Computed values

Within r²SCAN+U+rVV10, K₂CoBr₆ (#166) is found to have a ⟨q_Bader⟩(K) of 0.87 e, a ⟨q_Bader⟩(Co) of 1.08 e and a ⟨q_Bader⟩(Br) of -0.47 e.
K₇Au₃O₂ (#139) was studied in DFT-r2SCAN, where its electron effective mass equals 0.59 m0.